Simulation summary

| crystal | symmetry | functional | total magnetic moment per atom [μB per atom] |
|---|---|---|---|
| Ni3CuN | Pm-3m | DFT-r2SCAN | 0.20 |
| CoPdO4 | Fdd2 | DFT-r2SCAN | 0.17 |